First-principles data

| Compound | Space group | Theory | Result |
|---|---|---|---|
| CdZn$_{3}$Se$_{3}$Te | P3m1, trigonal | B1WC | calculated bandgap energy 0.67 eV |
| Ti$_{4}$Zr$_{3}$VGe$_{4}$ | I$\bar{4}$2m, tetragonal | r2SCAN | formation energy -0.49 eV atom⁻¹ |